initially bare α-Al2O3(1-102), after replacing 0.8 O per nm² by 2 F each, 1.22 nm² cell by r2SCAN+rVV10 (remark: from a provisional projection) -> ICOHP(F-Al), mean for added F bonded to 3 Al -3.48 eV, mean ICOBI per F–Al bond, added F with 3 Al neighbors 0.26